Simulation summary

Na2SO3 (P-3)
functional: optB86b-vdW
formation energy: -1.79 eV per atom
lab value: formation enthalpy = -263.1 kcal/mol (298 K)

SbO2 (Pna21)
functional: DFT (PBEsol)
formation energy: -1.41 eV per atom
lab value: formation enthalpy = -907.5 kJ/mol for Sb2O4 (cervantite, 298.15 K)

cesium erbium zinc selenide CsErZnSe$_{3}$ (No. 63)
functional: HSE06+D3
formation energy: -1.65 eV per atom

beta-BeI$_{2}$
functional: SCAN
formation energy: -0.64 eV per atom
lab value: BeI2 (phase not stated): formation enthalpy = -189 kJ/mol (298 K)